| formula | symmetry | theory | enthalpy of formation [eV per atom] |
|---|---|---|---|
| Li2HfAsP | P3m1 | r2SCAN | -1.03 |
| orthorhombic Ni<sub>5</sub>GaAs<sub>2</sub> | Immm, no. 71 | r2SCAN | -0.27 |